Calculated properties

Within r2SCAN, a Zn atom (bonded to 4 O; 3.46 Å from the defect) at an O vacancy holding one H (charge -1; as H on metal; the missing O was bonded to 2 In and 1 Ga; nearest metals In at 2.0 Å, Ga at 2.2 Å, In at 2.3 Å, In at 3.4 Å and Ga at 3.6 Å) in amorphous In-Ga-Zn oxide (In:Ga:Zn = 3:1:1) (remark: not checked against measurements; a learned potential made the glass; metals trap two of the electrons, and in HSE06 such forms are almost never as stable as charge +1; without the cell's charged background, about 0.2 eV higher per unit of positive charge; with the core hole its sign may differ) is found to have a Zn 1s binding energy shift in the initial-state approximation, relative to the Zn mean in the pristine film of 0.36 eV and an initial-state contribution to the Zn 1s binding energy shift, referenced to the same atom with no defect present of 0.04 eV.